Simulation summary

With PBEsol, we obtain for Cs2SiS3 in C2/m (-2.25% uniaxial strain along [010], other dimensions held) a lowest optical phonon at the zone centre (negative if imaginary) of 28.85 cm⁻¹, a mean electronic relative permittivity of 3.692 and a long-wavelength refractive index (mean over directions) of 1.921.
Calculations on Ag3Cd2 in Immm with HSE06 yield a lowest optical phonon at the zone centre (negative if imaginary) of 54.01 cm⁻¹.
Calculations on Cd3Hg3S5Se in P3m1 with r2SCAN yield a lowest optical phonon at the zone centre (negative if imaginary) of 15.64 cm⁻¹, a mean lattice thermal conductivity at 300 K of 1.000 W/(m K), a lattice thermal conductivity across the c axis at 300 K of 1.296 W/(m K) and a mean lattice thermal conductivity at 300 K with a single isotope of each element of 1.021 W/(m K).
With PET-OMAD-S (machine-learned potential), we obtain for Ag3NbTa in Cmcm a lowest optical phonon at the zone centre (negative if imaginary) of 67.35 cm⁻¹.
Calculations on Sn2AuNi3 in P6/mmm with PBEsol yield a lowest optical phonon at the zone centre (negative if imaginary) of 34.68 cm⁻¹, a resistivity from phonons at 300 K (in the basal plane) of 15.43 μΩ cm, a resistivity from phonons at 300 K (along c) of 6.067 μΩ cm, an electron-phonon coupling constant λ of 0.165 and an electrons' mean free path at 300 K of 15.76 nm.
With PET-OMat-S (machine-learned potential), we obtain for In4AsPSb2 in Cm a lowest optical phonon at the zone centre (negative if imaginary) of 33.55 cm⁻¹.
With HSE06, we obtain for SrB2ZrS3O3 in P1 a lowest optical phonon at the zone centre (negative if imaginary) of 79.73 cm⁻¹.
With PET-OMat-S+D3(BJ) (machine-learned potential), we obtain for α-Bi2Te3 a lowest optical phonon at the zone centre (negative if imaginary) of 37.86 cm⁻¹.
Calculations on Pt3Y2Si in R-3m with PBEsol yield a lowest optical phonon at the zone centre (negative if imaginary) of 66.24 cm⁻¹, a resistivity from phonons at 300 K (in the basal plane) of 29.76 μΩ cm, a resistivity from phonons at 300 K (along c) of 10.49 μΩ cm, an electron-phonon coupling constant λ of 0.313 and an electrons' mean free path at 300 K of 8.853 nm.
With r2SCAN, we obtain for Al2ZnGeO6 in R3 (on the lattice of ZnAl2SnO6) a lowest optical phonon at the zone centre (negative if imaginary) of 107.3 cm⁻¹, a mean electronic relative permittivity of 3.663, a long-wavelength refractive index (mean over directions) of 1.914 and a birefringence (extraordinary less ordinary index) of -0.042.
With r2SCAN, we obtain for BaSr2Zn3O6 in C2 (at 6 GPa) a lowest optical phonon at the zone centre (negative if imaginary) of 64.37 cm⁻¹, a mean electronic relative permittivity of 3.749 and a long-wavelength refractive index (mean over directions) of 1.936.
Calculations on B2NP in P3m1 (+3% biaxial strain in the (10-10) plane, other dimensions held) with HSE06 yield a lowest optical phonon at the zone centre (negative if imaginary) of 299.2 cm⁻¹.
With PET-MAD-S 1.6 (machine-learned potential), we obtain for Au4PdSn3 in Pmm2 a lowest optical phonon at the zone centre (negative if imaginary) of 31.77 cm⁻¹.
With HSE06+D3, we obtain for ZrSe2Cl2 in P-1 a lowest optical phonon at the zone centre (negative if imaginary) of 62.28 cm⁻¹.
With PET-MAD-S 1.6 (machine-learned potential), we obtain for ordered PbSe0.8Te0.2 in R-3m (at 4 GPa) a lowest optical phonon at the zone centre (negative if imaginary) of 34.43 cm⁻¹.
With HSE06+D3(BJ), we obtain for AgBa4As in P2/m a lowest optical phonon at the zone centre (negative if imaginary) of 27.99 cm⁻¹.
With PBEsol, we obtain for LiGeNO in R3m a lowest optical phonon at the zone centre (negative if imaginary) of 165.6 cm⁻¹, a mean electronic relative permittivity of 4.128, a long-wavelength refractive index (mean over directions) of 2.032 and a birefringence (extraordinary less ordinary index) of -0.269.
With r2SCAN, we obtain for Ga3La2Ca in P4/mmm (-2.4% uniaxial strain along [001]) a lowest optical phonon at the zone centre (negative if imaginary) of 55.97 cm⁻¹.
Calculations on ordered HgS0.75Se0.25 in I4/mmm (on the lattice of Cd4S3Se) with r2SCAN yield a lowest optical phonon at the zone centre (negative if imaginary) of 41.65 cm⁻¹.
Calculations on Bi2O2Se in I4/mmm (+1.5% shear strain between [001] and [110]) with PBE0 yield a lowest optical phonon at the zone centre (negative if imaginary) of 22.36 cm⁻¹.
Calculations on ZrMgF6 in R-3 with PET-MAD-S 1.6 (machine-learned potential) yield a lowest optical phonon at the zone centre (negative if imaginary) of 79.12 cm⁻¹.
Calculations on VO in P4/nmm with PBEsol yield a lowest optical phonon at the zone centre (negative if imaginary) of 173.4 cm⁻¹.
With r2SCAN, we obtain for Ga2Al2P3Sb in R3m a lowest optical phonon at the zone centre (negative if imaginary) of 51.51 cm⁻¹.
With PBEsol, we obtain for MoTaN in P4/nmm a lowest optical phonon at the zone centre (negative if imaginary) of 111.9 cm⁻¹.